DFT results

| Crystal | Case | Method | Remark | Result |
|---|---|---|---|---|
| non-crystalline SiO₂ bearing 4.1 fluorine atoms per nm² | etch step (*O)2SiF2 + CF4(g) → (*O)SiF3 + *OCF3 (CF4 breaking the Si-O back bond; once the site has reacted with 1 HF), at the Si that starts bonded to F at 1.56, F at 1.57, O at 1.60 and O at 1.60 Å, whose 1.60 Å bond breaks, 1.45 nm² cell | r2SCAN+rVV10 | not checked against measurements; one patch of a glass that a learned potential made; one site of one small amorphous model; the surface is metastable, as it has a lower form | adsorption energy E_ads before reaction (negative = exothermic) -0.32 eV; ΔE_rxn from isolated reactants to product -0.36 eV; product energy relative to the separated reactants at the best site found -0.54 eV |
| Cl-covered monoclinic HfO₂(-111), 9.2 Cl atoms/nm² | ligand transfer Cl* + Zn(CH3)2 → CH3* + ZnCl(CH3), which hands CH3 to a top Hf atom (originally bonded to 4 O and 3 Cl), 1.31 nm² cell | r2SCAN+rVV10 | not checked against measurements; includes the strain of a crowded layer | E_ads before reaction (negative = bound) -0.39 eV; reaction energy with the surface in its lowest-energy configuration found, separated reactants to separated products 0.46 eV |
| Cl-terminated rutile TiO₂(110) with terminal and bridging chlorine coverages of 2.6 and 2.6 nm⁻², respectively | etch step *TiCl + HF(g) → *TiCl-F + H (on 1 O) (HF splitting its H-F bond), 1.15 nm² cell | ωB97M-V//r2SCAN+rVV10 | not checked against measurements; includes the strain of a crowded layer; sensitive to the slab's thickness | E_ads before reaction (negative = bound) -0.90 eV |
| amorphous-phase HfOF₂ | ligand transfer F* + AlCl(CH3)2 → Cl* + AlF(CH3)2, which hands Cl to a top Hf atom (originally bonded to 6 F), 1.39 nm² cell | RPBE//r2SCAN+rVV10 | not checked against measurements; one site of one small amorphous model | E_ads before reaction (negative = bound) -0.46 eV; energy change of reaction, separated reactants to products after desorption 0.09 eV; energy of the adsorbed products relative to the separated reactants, before desorption -0.52 eV; E_des(product) 0.61 eV |